Computed values

1. WSTe (Pmma), atomically thin sheet, 2 layers: HSE12 ionization potential 5.35 eV
2. ordered ZrS₁.₇₅Se₀.₂₅ (Cm), atomically thin sheet, 3 layers: rVV10 ionization potential 6.41 eV